ruthenium (Ru) (space group P63/mmc, #194), cleavage along a (0001) plane doped with Ta at Ru sites, 7.9 Ta atoms/nm² (1 per 2 primitive surface cells), charge-neutral supercell, cleaved between atomic layers 2.13 Å apart, Ta on the relaxed cleavage surface
functional: r2SCAN
E_vac − EF (of the face with Ta): 5.04 eV

transition state in the aqueous oxidation of the Si-B bond of SiH2(OH)-BH3⁻ (a cluster model of boron-doped silicon) by H2O2 with F⁻, 3 further explicit waters, etchant at 1 mol/L, its parts already together, one-step oxidation; at this point: Si-O forms, B-O forms, Si-B breaks, O-O breaks and H transfer
functional: B3LYP-D4/C-PCM
remark: continuum solvation is poor at so high a charge
Si-B bond distance (bond to the leaving group): 2.076 Å
magnitude of the unstable-mode frequency: 565 cm-1
forming Si–O bond distance: 1.890 Å
attack angle relative to the bond to the leaving group: 81 deg